DFT results

Within r2SCAN, In$_{7}$Pd$_{2}$Sc (#139) is found to have a small-sphere absorption in water over the 400–700 nm range of 12 μm²/μm³ and a small-sphere absorption in water over the 700–1350 nm range of 4.1 μm²/μm³.
Within r2SCAN, In$_{7}$Mg$_{2}$ (#162) is found to have a small-sphere absorption in water over the 400–700 nm range of 4.0 μm²/μm³ and a small-sphere absorption in water over the 700–1350 nm range of 1.2 μm²/μm³.
Within r2SCAN, CuPdZn$_{6}$ (#166) is found to have a small-sphere absorption in water over the 400–700 nm range of 16 μm²/μm³ and a small-sphere absorption in water over the 700–1350 nm range of 3.7 μm²/μm³.
Ti2MoCo (Fm-3m) was studied in r2SCAN, where its small-sphere absorption in water over the 400–700 nm range equals 8.4 μm²/μm³ and its small-sphere absorption in water over the 700–1350 nm range equals 3.9 μm²/μm³.
Within r2SCAN, AlMn$_{2}$W (#123) is found to have a small-sphere absorption in water over the 400–700 nm range of 13 μm²/μm³ and a small-sphere absorption in water over the 700–1350 nm range of 3.6 μm²/μm³.
Mg2GaAl (P21/m) was studied in r2SCAN, where its small-sphere absorption in water over the 400–700 nm range equals 8.1 μm²/μm³ and its small-sphere absorption in water over the 700–1350 nm range equals 4.8 μm²/μm³.
Within r2SCAN, ordered Sr$_{0.8}$Ca$_{0.2}$Au (#123) is found to have a small-sphere absorption in water over the 400–700 nm range of 36 μm²/μm³ and a small-sphere absorption in water over the 700–1350 nm range of 8.9 μm²/μm³.
MgPd$_{6}$Zr (#123) was studied in r2SCAN, where its small-sphere absorption in water over the 400–700 nm range equals 10 μm²/μm³ and its small-sphere absorption in water over the 700–1350 nm range equals 5.4 μm²/μm³.
Ga$_{4}$Sr$_{3}$ (#63) was studied in r2SCAN, where its small-sphere absorption in water over the 400–700 nm range equals 22 μm²/μm³ and its small-sphere absorption in water over the 700–1350 nm range equals 5.1 μm²/μm³.
Within r2SCAN, GaIr (#12) is found to have a small-sphere absorption in water over the 400–700 nm range of 13 μm²/μm³ and a small-sphere absorption in water over the 700–1350 nm range of 6.7 μm²/μm³.
Ti2AgC (R-3m) was studied in r2SCAN, where its small-sphere absorption in water over the 400–700 nm range equals 19 μm²/μm³ and its small-sphere absorption in water over the 700–1350 nm range equals 5.9 μm²/μm³.
Ag$_{4}$Ge$_{4}$Sc$_{3}$ (#71) was studied in r2SCAN, where its small-sphere absorption in water over the 400–700 nm range equals 12 μm²/μm³ and its small-sphere absorption in water over the 700–1350 nm range equals 4.8 μm²/μm³.